15R-ZnS [R3m], started as R3m (form 2); Stillinger-Weber (force field); relative energy E_rel vs. the R3m (form 1) polymorph 0.00 meV per atom